Calculated properties

Within MACE-MPA-0 (machine-learned potential), FeCo7 (Fmmm) (ε_biax = -3% in the (010) plane) is found to have a strain energy of 15.82 meV per atom and a direction-averaged in-plane stress σip (positive for tension) of -8.799 GPa.